1. AgCNSe in Pnnm, on the lattice of AgCNS: hybrid DFT (HSE06) strong-absorption edge at α = 10 × 10⁴ cm⁻¹ 4.335 eV, reflectance at 589 nm 11.23 %, refractive index at 589 nm 2.008, optical constant k at λ = 589 nm 0.000, refractive index at 193 nm 1.909, optical constant k at λ = 193 nm 1.208